{"compound": "Ga5Al3P5As3", "space_group": "P1", "system": "neutral F interstitial, 32-atom cell, from the pure elements", "method": "HSE06", "remark": "doubtful: it includes the strain energy of another functional's geometry", "formation energy E_f [eV]": -1.94}